DFT results

| crystal | theory | remark | minimum energy thermochemically required for the reaction at 0 K [eV] |
|---|---|---|---|
| gas-phase dissociative ionization e⁻ + Ga(allyl)Me → GaMe⁺ + allyl + 2 e⁻ | ωB97M-V//ωB97X-D3(BJ) | not checked against measurements | 8.55 |